Computed values

Compound	Symmetry	System	Functional	Remark	G_ball/W (ΔE_F = -0.2 eV) [G₀/nm]	G_ball/W (ΔE_F = -0.1 eV) [G₀/nm]	G_ball/W (ΔE_F = +0.1 eV) [G₀/nm]	G_ball/W (ΔE_F = +0.2 eV) [G₀/nm]
NbP	I41md	free-standing 1.09 nm thick (112) film, 10 atomic layers, unlike faces with the top one Nb-terminated, with 3.4 H atoms/nm² adsorbed in an ordered layer on the top face, 300 K, current along [11-1]	PBEsol + non-self-consistent spin-orbit coupling on rescaled r2SCAN geometries	not checked against measurements; functionals differ widely on its moments	1.95	1.88	3.01	2.65